Calculated properties

Compound & Symmetry & Functional & Remark & Energy of formation [eV/atom] \\
\hline
BaMgAsBr & P4/nmm, #129 & MACE-MPA-0 (machine-learned potential) & - & -1.35 \\
YGe2 & I4/mmm & DFT (PBEsol) & - & -0.46 \\
TiMo$_{3}$S$_{6}$Te$_{2}$ & P3m1, #156 & rev-vdW-DF2 & doubtful: it includes the strain energy of another functional's geometry & -0.86 \\
TiHf$_{2}$NbC$_{4}$ & Pmm2, #25 & r2SCAN meta-GGA & - & -1.00 \\